ωB97M-V//r2SCAN+rVV10 run on fluorinated monoclinic HfO2(-111), with 18.3 F per nm², reaction Hf(acac)3* + F* → Hf vacancy + HfF(acac)3(g) at a top Hf atom (originally bonded to 6 F; already out on the surface, 6.3 Å from its lattice site), in a rebuilt form of the surface, 1.31 nm² cell (remark: not checked against measurements; crowded by its periodic images; the surface has many rebuilt forms, and lower ones may exist; the surface is metastable, as it has a lower form) finished: desorption energy of the etching product = 4.27 eV